Calculated properties

With r2SCAN, we obtain for a neutral P vacancy (V_P) in Al3As2GaP2 [Cmm2, orthorhombic] (32-atom supercell, elemental reference states) an E_form of 4.50 eV.

With r2SCAN, we obtain for a neutral Ni vacancy (V_Ni) (site 2 of 3) in Ni5Si [Cmmm, orthorhombic] (36-atom host supercell) a density of states N(E) averaged over approximately EF ± 0.4 eV of 0.813 states/eV per atom, a spin polarization around the Fermi energy of -42.44 % and a highest spin moment of any atom of 0.506 Bohr magnetons.

Calculations on Ca3CePd4 [P4/mmm] with r2SCAN yield a mean atomic volume of 22.0 Å³ per atom.

Calculations on the (100) surface of Zn2GaNO2 [Cmc21] (14.4 Å film) with r2SCAN yield a calculated smallest valence-to-conduction band gap at the same k-point of 1.758 eV.

Calculations on NpOS [P4/nmm, tetragonal] with PBEsol (remark: doubtful) yield a density of states N(E) averaged over approximately EF ± 0.2 eV of 2.115 states/eV per atom and a spin polarization around the Fermi energy of 99.93 %.

Calculations on a W atom occupying a U lattice site (W_U) in O3U [P2_12_12_1, orthorhombic] (1 of 8 replaced) with PBEsol yield an a-axis length of 5.167 Å, a lattice constant b of 5.482 Å, a length of lattice vector c of 7.368 Å and a lattice volume change on a per-atom basis of -1.364 %.

Calculations on Co5MoTi6 [Cmmm, orthorhombic] with HSE06 yield a density of states N(E) averaged over approximately EF ± 0.4 eV of 0.692 states/eV per atom.

Calculations on AgCu5Sn2 [Pmm2, orthorhombic] with HSE06 yield a density of states N(E) averaged over approximately EF ± 0.4 eV of 0.200 states/eV per atom.